First-principles data

At the r2SCAN meta-GGA level, Nb3Sb deposited on 4H-SiC(0001) shows an interfacial energy of 1.83 J/m².
According to r2SCAN+rVV10, Fm-3m LaS(100) on Ama2 Sr2SnS4(100) (remark: this method failed a lab check: work of separation) has an ideal work of separation (W_sep) of 1.25 J/m².
At the r2SCAN+rVV10 level, P63/mmc MoTe2(0001) on I-42m Cu2CdSnTe4(101) shows an ideal work of separation (W_sep) of 0.24 J/m², a shortest nearest-neighbor distance across the interface of 3.65 angstrom and an interface dipole of -0.21 eV.
At the r2SCAN with HSE06 band edges level, VB deposited on α-Ga2O3(11-20) (remark: this method failed its lab check) shows an electron injection barrier of 1.19 eV and a hole injection barrier of 3.43 eV.